According to r²SCAN, Ga6BN2As5 (Cm) has an energy of formation of -0.25 eV per atom.
At the r²SCAN level, Hf3V3GeSi2 (P-62m) shows a density of states within about 0.2 eV of the Fermi level of 0.615 states/eV per atom.
According to HSE06, Ni2LaGe (Cmcm) (+1.6% (001) biaxial strain, out-of-plane dimension fixed) has a density of states within about 0.2 eV of the Fermi level of 0.533 states/eV per atom.
At the GW (G0W0@HSE06) level, PbHgF6 (R-3) (in the unit cell of HgRhF6) shows a calculated smallest direct gap of 4.558 eV.
According to PBEsol, Co7Rh2Ru3 (P3m1) has an energy of formation of 0.11 eV per atom.
According to HSE06, Ge2S5 (C2/m) has a calculated smallest direct gap of 2.138 eV.
At the r2SCAN+rVV10 level, PbSrSCl2 (P2/m) shows an energy of formation of -1.92 eV per atom.
According to OFR2, spinel Ni2MgO4 has a density of states within about 0.4 eV of the Fermi level of 0.481 states/eV per atom, a spin polarisation near the Fermi level of 99.65 % and a largest spin moment on one atom of 0.831 μB.